DFT results

Task: estimate the r²SCAN+U result for the (101) surface plane of barium nickel fluoride Ba2NiF6 [I4/mmm] (terminated by a half layer of F over Ba).
Answer: energy of filled surface states above the top of the valence band 0.19 eV, energy of the lowest unoccupied surface state below the CBM 0.83 eV and tensile surface stress τ averaged over in-plane directions -0.1 N/m

Task: estimate the r²SCAN with HSE06 band edges result for the Li_Sr defect in SrCuScSe2S [Cmcm] (growth conditions giving the lowest defect formation energy).
Answer: formation energy (EF = Eg/2) 0.23 eV

Task: estimate the r2SCAN meta-GGA result for the (101) surface plane of nickel rhodium sulfide Ni2RhS4 [Imma] (terminated by Ni over Ni and 3 S and, on the other side, terminated by Ni over 3 S).
Answer: avg. surface energy γs 0.84 J m⁻² and directionally averaged mean tensile surface stress f -0.4 N/m

Q: What does r²SCAN with HSE06 band edges give for Si on N's site in γ-Ge3N4 [Fd-3m]?
A: The (3+/2+) charge transition level above the VBM is 1.62 eV, the (3+/2+) charge transition level below the CBM is 1.82 eV, the (2+/+) charge transition level above the VBM is 1.70 eV and the (2+/+) charge transition level below the CBM is 1.74 eV.

Q: What does r²SCAN with HSE06 band edges give for the Sr_Ag defect in silver tantalum sulfide AgTaS3 [Cmcm] (growth conditions giving the lowest defect formation energy)?
A: The formation energy in the +1 charge state with the Fermi level at the valence band maximum is 1.12 eV and the formation energy in the 0 charge state with the Fermi level at the valence band maximum is 1.48 eV.

Task: estimate the r2SCAN meta-GGA result for the (100) surface of NdPt2 [Fd-3m] (ending in half a plane of Nd over 2 Pt).
Answer: E_vac − EF 3.21 eV

Task: estimate the r2SCAN meta-GGA result for the (10-14) surface of AgZnAl2 [R-3m] (ending in AgZnAl2 over AgZnAl2).
Answer: tensile surface stress τ averaged over in-plane directions 2.9 N/m

Q: What does DD-RSH-CAM give for the Nb_Hf defect in Ba2HfSe2S2 [I4/mmm] (remark: further charges may be stable)?
A: The (+/0) charge transition level above the VBM is 1.06 eV and the (+/0) charge transition level below the CBM is 0.68 eV.

Q: What does r²SCAN+rVV10 with HSE06 band edges give for the Tm_Mg defect in NH4MgPO4·6H2O [Pmn21] (remark: 4f levels left out)?
A: The (+/-) charge transition level above the VBM is 4.94 eV and the (+/-) charge transition level below the CBM is 1.78 eV.

Task: estimate the r2SCAN meta-GGA result for Gd2TiO5 [Pnma].
Answer: volume per atom 13.9 Å^3/atom

Task: estimate the r²SCAN+rVV10 with HSE06 band edges result for the N_S defect in W2SeS3 [Pm] (1b site (0.33, 0.5, 0.24), under growth conditions most favorable to the defect).
Answer: formation energy (EF = Eg/2) 0.76 eV

Q: What does r2SCAN meta-GGA give for the (10-11) surface plane of indium vanadium oxide In3VO6 [R-3] (terminated by a half layer of O over O and In)?
A: The E_vac − EF is 4.73 eV.